DFT results

crystal; space group; theory; result
Co2AgAl3; P3m1; EAM (force field); minimum optical phonon frequency ω_min at the Γ point (imaginary modes negative) 59.49 cm⁻¹
Ca2Cr2N3; C2/m; DFT-PBEsol; ⟨dNN⟩ (Cr site, 4-fold coordination) 1.898 Å